First-principles data

BEEF-vdW predicts that oxygen-site fluorine in Y3O (R-3c) (1 in 8) has a density of states within about 0.4 eV of the Fermi level of 1.097 states/eV per atom. LDA predicts that zirconium-site tantalum in Zr2IrNi3Si4 (P-4m2) (1 in 8) has a density of states within about 0.4 eV of the Fermi level of 0.404 states/eV per atom.